Calculations on the aqueous [Au(SO3)2]³⁻ ion (linear, singlet, ligand bound by 2 S; ligand, in any protonation state: sulfite) with B3LYP-D4/C-PCM with no outer waters yield a distance between gold and the coordinating sulfur of the ligand of 2.343 Å.
Calculations on the reaction F(g) → F(surface) on Mo(110), with half a layer of O in threefold hollows (2×1), after adsorbing 7.2 F per nm² (1.12 nm² cell) with rev-vdW-DF2//r2SCAN+rVV10 (remark: r2SCAN+rVV10 missed its lab check; a rebuilt layer, which a real surface needn't reach) yield a cumulative average reaction energy up to this coverage, starting from zero of -4.89 eV.